formula, symmetry, method, result, expt.
(0 1 0)-oriented orthorhombic Rb2RuO4 surface, Pnma, r2SCAN, surface formation energy 0.3 J/m^2, -
trigonal Ra5Nb4O15, P-3m1, r2SCAN, formation energy -3.1 eV/atom, -
monoclinic Nb2PdS6, C2/m, r2SCAN+rVV10, mass per unit volume 4.60 g/cm³; energy relative to competing phases -11 meV/atom; cohesive energy per atom 5.02 eV/atom; electronic DOS g(EF) 0.14 per eV per atom, -
monoclinic KSbP2S6, P2_1, r2SCAN, formation energy -0.6 eV/atom, -
double perovskite La2MgTiO6, -, "r2SCAN with independent particles and HSE06's gap, where absorption reaches 1 per μm", E(α = 1 μm⁻¹) 5.15 eV, -
fluorite-type SrCl2, Fm-3m, HSE06, calculated Eg 6.7 eV, band gap 7.5 eV
FeCo3, Fm-3m, r2SCAN, rigidity modulus 104 GPa; Young's modulus 267 GPa, -
CuCdAlS3, Cm, r2SCAN+rVV10, formation energy -0.9 eV/atom, -